{"formula": "KSrHg2", "sg": "Fm-3m, No. 225", "xc": "r2SCAN", "density [g/cm³]": 6.73, "energy relative to competing phases [meV/atom]": 98, "cohesive energy (E_coh) [eV atom⁻¹]": 1.22, "total density of states (TDOS) at EF [per eV per atom]": 0.94}
{"formula": "rorisite (calcium fluorochloride)", "xc": "r2SCAN+rVV10", "density [g/cm³]": 3.11, "energy relative to competing phases [meV/atom]": -44, "cohesive energy (E_coh) [eV atom⁻¹]": 5.07}
{"formula": "PbOsO3", "sg": "P-1", "xc": "r2SCAN", "computed minimum direct band gap [eV]": 0.48}
{"formula": "Li2ThCl6", "sg": "P312, No. 149", "xc": "r2SCAN+rVV10", "density [g/cm³]": 3.51, "energy relative to competing phases [meV/atom]": 53, "cohesive energy (E_coh) [eV atom⁻¹]": 4.27}
{"formula": "Yb2Ga", "sg": "Pnma, No. 62", "xc": "r2SCAN", "density [g/cm³]": 8.88, "energy relative to competing phases [meV/atom]": -20, "cohesive energy (E_coh) [eV atom⁻¹]": 2.78, "total density of states (TDOS) at EF [per eV per atom]": 1.62}
{"formula": "Li2YF5", "sg": "Pmmn, No. 59", "xc": "LDA", "magnetization M [μ_B/atom]": 0.00}
{"formula": "NiAs-type magnesium sulfide", "sg": "P6_3/mmc, No. 194", "xc": "LDA", "TDDFT absorption depth at 30.4 nm [nm]": 643.6, "TDDFT absorption depth at 58.4 nm [nm]": 27.3, "30.4 nm reflectivity calculated with time-dependent DFT [%]": 0.12, "58.4 nm reflectivity calculated with time-dependent DFT [%]": 6.4, "ratio of the absorption depth at 30.4 nm to that at 58.4 nm": 23.6}
{"formula": "Ni2BeSi", "sg": "P4/mmm, No. 123", "xc": "r2SCAN", "density [g/cm³]": 6.53, "cohesive energy (E_coh) [eV atom⁻¹]": 4.88, "total density of states (TDOS) at EF [per eV per atom]": 0.408}
{"formula": "BaAgPS4", "sg": "I-4, No. 82", "xc": "r2SCAN", "cell volume per atom [Å3/atom]": 25.2}
{"formula": "KNaBi2", "sg": "P4/mmm", "xc": "r2SCAN+rVV10", "E_f [eV atom⁻¹]": -0.38}
{"formula": "RhBi2", "sg": "P21/c", "xc": "r2SCAN, from the optical spectrum", "plasma frequency of the conduction electrons [eV]": 2.14}
{"formula": "Y4Nb3O12(AsO4)", "sg": "P-4, No. 81", "xc": "r2SCAN+rVV10", "density [g/cm³]": 5.52, "cohesive energy (E_coh) [eV atom⁻¹]": 6.90}